Calculated properties

At the RPBE level, Cl at the coincidence interface of Ru(0001) with β-Si3N4(0001) (one solute atom per 1.58 nm², matched at 25:3 surface cells, rotated by 30°, Si3N4 strained by 2.6% and 2.6%) (remark: not checked against measurements; an idealized interface, with no sites tried inside the Si3N4) shows an E_seg at the most favorable segregation site, relative to a substitutional site in bulk Ru (negative if bound) of -3.10 eV.
According to RPBE, nickel at the Σ13 (31-40)[0001] symmetric tilt boundary of hexagonal close-packed Ru (one solute atom per 0.83 nm²) (remark: the same calculation in r2SCAN missed its lab check) has an E_seg at the most favorable segregation site, relative to a substitutional site in bulk Ru (negative if bound) of -0.55 eV.
At the r2SCAN level, In at the Ru(0001)/TiN(111) coincidence interface with Ti-terminated TiN (substituting on the most open Ru site, one solute atom per 1.01 nm², matched at 16:13 surface cells, rotated by 13.9°, TiN strained by 0.3% and 0.3%) (remark: not checked against measurements; an idealized interface, with no sites tried inside the TiN) shows a segregation energy ΔE_seg from a bulk Ru substitutional site (negative if bound) of -0.60 eV.